First-principles data

Q: What does r²SCAN on r²SCAN+rVV10 geometries give for a surface Ru atom (bonded to 2 H and 9 Ru, and to O of the adsorbate; level with the adsorbate-free surface's top heavy atom; one of 2 alike) beside intact adsorbed O3 on Ru(0001) fully covered with fcc-site H (areal coverage of 0.99 per square nanometer) (remark: at best metastable, as a reacted form is lower; a bond of the surface opens)?
A: The Bader charge of Ru (ground state) is 0.26 e, the Bader charge of Ru (with the core hole, counting its charge) is -0.06 e and the range of the initial-state Ru 3d5/2 shifts over the like atoms (highest less lowest) is 0.23 eV.